Simulation summary

Within HSE (33% exact exchange) defect and phase energies in mass action, ZnTe with Li impurities at 10^19 cm⁻³, grown at 900 °C under conditions corresponding to 1 on a scale from anion-poor (0) to anion-rich (1) is found to have a dopant supersaturation of -0.332 eV. GaAs-based alloy (GaP fraction: 40%, dopant: Zn, doping level: 10^19.6/cm³, growth temp.: 600 °C, anion share: 0.7) was studied in HSE (33% exact exchange) defect energies in mass action, where its dopant supersaturation equals 0.171 eV. ZnSe, doped with 10^17.7 cm⁻³ Li, grown at 1000 °C with anion share 0.95 was studied in HSE (33% exact exchange) defect and phase energies in mass action, where its dopant supersaturation equals -0.719 eV. Within HSE (33% exact exchange) defect and phase energies with PBEsol corrections in mass action, a crystal of GaAs with zinc doping of 10^17.4 per cm³, thermally annealed at 400 °C following 700 °C growth at anion share 0.38 under hydrogen at 10^−1 bar is found to have a dopant supersaturation of -0.873 eV. GaAs with 20% GaP, doped with 10^19.3 cm⁻³ Zn, grown at 1000 °C with anion share 0.57 and 10^−1 bar of hydrogen, annealed at 550 °C was studied in VASP (PBEsol with hybrid band edges), where its dopant supersaturation equals -0.458 eV.